Simulation summary

gaseous InMe2(acac) (name: (acetylacetonato)dimethylindium) was studied in G0W0@ωB97X-D3(BJ)//ωB97X-D3(BJ) (remark: not checked against measurements), where its ionisation energy of occupied level 20, counted from the highest, degenerate levels grouped equals 22.6 eV, its ionisation energy of occupied level 21, counted from the highest, degenerate levels grouped equals 23.5 eV, its ionisation energy of occupied level 22, counted from the highest, degenerate levels grouped equals 23.7 eV, its ionisation energy of occupied level 23, counted from the highest, degenerate levels grouped equals 24.2 eV, its ionisation energy of occupied level 24, counted from the highest, degenerate levels grouped equals 24.7 eV and its ionisation energy of occupied level 25, counted from the highest, degenerate levels grouped equals 31.4 eV.